Simulation summary

Calculations on Tl₂TiCl₂Br₄ in C2/m with PET-MAD-S 1.6 (machine-learned potential) (remark: without LO-TO splitting) yield a highest Γ-point phonon frequency of 347 cm-1.